## cubic perovskite SrGeO$_3$
r2SCAN meta-GGA results
density: 6.29 g/cm^3
energy relative to competing phases: 84 meV per atom
atomisation energy per atom: 5.28 eV per atom
measured: SrGeO3 (triclinic, P-1): density = 4.47 g/cm³ (direct density measurement)